{"formula": "Ti-Nb-Al compound Ti6NbAl5", "sg": "P2/m, #10", "case": "+1.5% shear strain between [100] and [010]", "xc": "TM", "DOS near E_F (about ±0.4 eV) [states/eV per atom]": 0.825}
{"formula": "Zr-Co-Au compound Zr2CoAu3", "sg": "P4mm, #99", "xc": "mBEEF", "net magnetic moment μ [μB per atom]": 0.12}
{"formula": "HfTi2Pt4Sb4 (hafnium titanium platinum antimonide)", "sg": "C2, #5", "xc": "TPSS", "calculated bandgap energy [eV]": 0.78}
{"formula": "In2CuSb (indium copper antimonide)", "sg": "Amm2, #38", "xc": "HSE06", "remark": "doubtful", "DOS near E_F (about ±0.2 eV) [states/eV per atom]": 0.249}
{"formula": "Y2PdMn3Ga4", "sg": "P-4m2", "xc": "HSE06", "average volume per atom [Å³ per atom]": 19.3}
{"formula": "V-Rh-Co-Ir compound VRhCoIr", "sg": "Pmmm, #47", "case": "+1.6% biaxial strain in the (001) plane", "xc": "PBEsol", "average volume per atom [Å³ per atom]": 12.8}
{"formula": "Ag2HgSiSeTe3", "sg": "Cm", "xc": "revPBE0", "calculated smallest valence-to-conduction band gap at the same k-point [eV]": 1.461}
{"formula": "Li4NI", "sg": "P4/nmm, #129", "xc": "HSE06+D3(BJ)", "calculated bandgap energy [eV]": 1.02}
{"formula": "Pb3Mg3Se5Te", "sg": "P3m1, #156", "case": "on the lattice of Mg3Cd3Se5Te", "xc": "HLE16", "hole effective mass (harmonic mean over directions) [mₑ]": 1.409}
{"formula": "BiRb3As6Se12", "sg": "P-3, #147", "case": "on the lattice of K3BiAs6Se12", "xc": "HSE06", "conduction-band effective mass [mₑ]": 0.36}
{"formula": "Hg2PbS3 (mercury lead sulfide)", "sg": "P-3m1, #164", "xc": "HSE06", "DOS near E_F (about ±0.2 eV) [states/eV per atom]": 0.064}
{"formula": "CSe2", "sg": "P42/mnm, #136", "case": "at 2 GPa", "xc": "mTASK", "calculated smallest valence-to-conduction band gap at the same k-point [eV]": 2.740}
{"formula": "H4MnSb3NS6", "sg": "R3, #146", "xc": "PET-OMat-S (machine-learned potential)", "remark": "without LO-TO splitting", "highest phonon wavenumber at q = 0 (without LO–TO splitting) [cm⁻¹]": 3244}
{"formula": "LaErLi2Si2 (lanthanum erbium lithium silicide)", "sg": "P-3m1, #164", "xc": "HISS", "DOS near E_F (about ±0.2 eV) [states/eV per atom]": 0.126, "degree of spin polarisation around E_F [%]": 13.83, "highest spin magnetic moment among all atomic sites [μ_B]": 3.033}
{"formula": "W-Ru-Al compound WRu6Al5", "sg": "Cmmm, #65", "xc": "MS-PBEl", "average volume per atom [Å³ per atom]": 13.6}
{"formula": "Ir-Rh-In compound IrRh6In", "sg": "P4/mmm, #123", "case": "+1.5% uniaxial strain along [001]", "xc": "HSE06", "calculated bandgap energy [eV]": 0.00}
{"formula": "Sr2Fe3O5 (strontium iron oxide)", "sg": "Cmmm, #65", "case": "on the lattice of Sr2Cu3O5", "xc": "LDA", "DOS near E_F (about ±0.2 eV) [states/eV per atom]": 0.626, "degree of spin polarisation around E_F [%]": -61.11, "highest spin magnetic moment among all atomic sites [μ_B]": 2.883}
{"formula": "CuAgBa2Te2F2", "sg": "P-4m2, #115", "xc": "HSE06", "average volume per atom [Å³ per atom]": 24.3}
{"formula": "Zr-Pt-Ni compound ZrPt2Ni", "sg": "I4/mmm, #139", "xc": "PBEsol", "remark": "without LO-TO splitting", "highest phonon wavenumber at q = 0 (without LO–TO splitting) [cm⁻¹]": 204}
{"formula": "Sc5Ag4Li", "sg": "P4/mmm", "xc": "r2SCAN+D3(BJ)", "DOS near E_F (about ±0.2 eV) [states/eV per atom]": 0.809}
{"formula": "ordered Ba0.5Sr0.5O2", "sg": "C2/m, #12", "case": "at 16 GPa", "xc": "PBEsol", "(V − V_0)/V_0 [%]": -15.60}
{"formula": "FeCuBr2I2", "sg": "P1, #1", "case": "+2% biaxial strain in the (001) plane", "xc": "HSE06", "distance from copper to the furthest atom in its first coordination sphere [Å]": 2.610, "strain perpendicular to the (001) plane [%]": -1.496}
{"formula": "KNa2VSe4 (potassium sodium vanadium selenide)", "sg": "I-42m, #121", "xc": "rSCAN", "remark": "doubtful: it includes the strain energy of another functional's geometry", "formation enthalpy [eV per atom]": -1.11}
{"formula": "CH7F5N6O2S", "sg": "P-1", "case": "at 3 GPa", "xc": "LDA", "remark": "doubtful", "hole effective mass (harmonic mean over directions) [mₑ]": 9.325}